| formula | case | functional | remark | thermochemical threshold E$_{th}$(0 K) [eV] |
|---|---|---|---|---|
| the gas-phase dissociative ionization e⁻ + Se(SiMe3)F → SeF⁺ + SiMe3 + 2 e⁻ | - | r2SCAN-D4//ωB97X-D3(BJ) | not checked against measurements | 12.99 |
| the gas-phase dissociative ionization e⁻ + Hmmp → CH3OCH2C(CH3)OH⁺ + CH3 + 2 e⁻ | parent molecule: 1-methoxy-2-methyl-2-propanol | r2SCAN-D4//ωB97X-D3(BJ) | - | 9.22 |
| gas-phase dissociative ionization e⁻ + InMe2(NCO) → InMe(NCO) + CH3⁺ + 2 e⁻ | - | CCSD(T)//ωB97X-D3(BJ) | not checked against measurements | 12.50 |
| gas-phase dissociative ionization e⁻ + Hf(EtCp)(NMe2)2 → Hf(NMe2)2 + EtCp⁺ + 2 e⁻ | - | PBE0-D3(BJ)//ωB97X-D3(BJ) | not checked against measurements; a ground state's spin is unsure | 12.05 |
| the gas-phase ion-pair formation e⁻ + SiF3I → SiF3⁺ + I⁻ + e⁻ | - | r2SCAN-D4//ωB97X-D3(BJ) | not checked against measurements | 9.54 |
| process WBr(g) + e⁻ → W(g) + Br⁺(g) + 2e⁻ | - | B2GP-PLYP-D3(BJ)//ωB97X-D3(BJ) | not checked against measurements; includes a large, rough spin-orbit shift; a ground state's spin is unsure | 15.42 |
| dissociative ionization of gaseous Ti(OH)$_4$ to Ti(OH)$_3$⁺ + OH + 2e⁻ by electron impact | - | CCSD(T)//ωB97X-D3(BJ) | not checked against measurements | 11.95 |
| dissociative electron attachment to gas-phase CF3OCHF2 forming CF3⁻ and CHF2O | parent molecule: difluoromethyl trifluoromethyl ether | CCSD(T)//ωB97X-D3(BJ) | not checked against measurements | 2.74 |
| dissociative electron attachment to gas-phase MgH(vinyl) yielding C$_2$H$_3$⁻ and neutral MgH | - | PBE0-D3(BJ)//ωB97X-D3(BJ) | not checked against measurements | 2.36 |
| dissociative electron capture by gaseous MoO(NH$_2$) to form the MoO⁻ anion and neutral NH$_2$ | - | CCSD(T)//ωB97X-D3(BJ) | not checked against measurements; some of this molecule's thresholds have a large triples correction; a ground state's spin is unsure | 2.81 |
| dissociative electron attachment to gas-phase Bi(OH)3 forming OH⁻ and Bi(OH)2 | - | ωB97M-V//ωB97X-D3(BJ) | not checked against measurements | 1.65 |
| Si⁻ + O channel of DEA to gaseous SiO | - | PBE0-D3(BJ)//ωB97X-D3(BJ) | not checked against measurements | 6.38 |
| the gas-phase dissociative ionization e⁻ + SiFBr2 → SiFBr + Br⁺ + 2 e⁻ | - | PBE0-D3(BJ)//ωB97X-D3(BJ) | not checked against measurements | 14.02 |
| gas-phase reaction e + SnFCl$_3$ → SnCl$_3$ + F⁺ + 2e | - | B2GP-PLYP-D3(BJ)//ωB97X-D3(BJ) | not checked against measurements | 21.91 |
| gas-phase dissociative ionization e⁻ + InMe(NHMe) → InMe + NHMe⁺ (rearranged) + 2 e⁻ | - | CCSD(T)//ωB97X-D3(BJ) | not checked against measurements | 7.26 |
| gas-phase dissociative ionization e⁻ + i-C4H10 → iBu⁺ (rearranged) + H + 2 e⁻ | parent molecule: isobutane | CCSD(T)//ωB97X-D3(BJ) | - | 10.90 |